Calculated properties

crystal	symmetry	method	remark	result
chalcopyrite CuBSe2	#122	hybrid DFT (HSE06)	-	computed E_g^dir 2.39 eV
Ba2Sc2Se5	#15	DFT (r2SCAN)	-	computed E_g^dir 2.37 eV
CsFeO2	#19	hybrid DFT (HSE06)	-	computed E_g^dir 4.82 eV; density 4.89 g/cm^3; energy above the lowest-energy combination of other phases -121 meV/atom
Ba2AgNbO6	#225	hybrid DFT (HSE06)	-	computed E_g^dir 1.77 eV; density 6.77 g/cm^3; energy above the lowest-energy combination of other phases 113 meV/atom
Fe2AlVO6	#146	hybrid DFT (HSE06)	-	computed E_g^dir 1.97 eV; density 4.90 g/cm^3; energy above the lowest-energy combination of other phases 30 meV/atom
KLaVWO6	#148	hybrid DFT (HSE06)	-	computed E_g^dir 1.49 eV; density 6.74 g/cm^3
Mg6HgO8	#225	hybrid DFT (HSE06)	-	computed E_g^dir 1.61 eV
Na3SmSb2	#206	hybrid DFT (HSE06)	4f levels left out	computed E_g^dir 2.08 eV; computed fundamental gap including spin–orbit effects 1.78 eV
Fe4Hf3O12	#160	r2SCAN+U	-	computed E_g^dir 2.23 eV
BiCd2Mn2InTe4	#44	hybrid DFT (HSE06)	-	computed E_g^dir 1.18 eV
ZnMo3N6	R3m	hybrid DFT (HSE06)	-	computed E_g^dir 1.88 eV
SrFe2ScAsO3	#107	r2SCANh	-	computed E_g^dir 1.86 eV; density 5.22 g/cm^3; energy above the lowest-energy combination of other phases 128 meV/atom
Al12O17	Cmcm	hybrid DFT (HSE06)	-	computed E_g^dir 3.30 eV; density 3.21 g/cm^3
GdSbO3	#62	hybrid DFT (HSE06)	-	computed E_g^dir 1.78 eV
Ag2CdGeTe2Se2	#5	hybrid DFT (HSE06)	-	computed E_g^dir 0.79 eV
SrMoSiO6	P-1	DFT (r2SCAN)	-	computed E_g^dir 3.37 eV